DFT results

[r2SCAN meta-GGA] AgAsSeO6 (space group P312), (10-10) surface, ending in Se over 2 O: vacuum work function = 6.46 eV
[r²SCAN with HSE06 band edges] LaSbO4 (space group P2_1/c), Eu_{La}: free-to-bound emission linewidth at 300 K (hole capture in charge state -1) = 0.51 eV